Calculated properties

SrGa2O4 (P21/c), (100) surface / r2SCAN / surface energy 1.10 J/m²
Pd (Fm-3m), (100) surface / r2SCAN / surface energy 1.75 J/m² [experiment: Pd (fcc, Fm-3m): mean surface energy = 2.1 J/m²]
one-dimensional long-period superstructure PdCu3 (102) surface (P4/mmm, tetragonal) / r2SCAN / surface energy 1.88 J/m²
Cu7PdP8N16 (103) surface (I-4, tetragonal) / r2SCAN / surface energy 1.37 J/m²
Zn15PbGe16As8P24 (P1), (001) surface / r2SCAN (remark: may be polar) / surface energy 0.81 J/m²
HfTiN2 (001) surface (P4/mmm, tetragonal) / r²SCAN+rVV10 / surface energy 1.94 J/m²
Hg2InBi5 (Cm), (110) surface / r²SCAN+rVV10 / surface energy 0.42 J/m²
Sn15CH64 (11-1) surface (P1, triclinic) / r²SCAN+rVV10 / surface energy 0.09 J/m²